DFT results

With HSE06, we obtain for Bi₂CdGe₂ (I4/mmm, tetragonal) a DOS within ~0.2 eV of E_F of 0.368 states/eV per atom.

With PET-OMat-S (machine-learned potential), we obtain for CuLa₄Zn₃ (Pmm2, orthorhombic) a lowest zone-center optical phonon frequency (negative if imaginary) of 24.34 cm-1.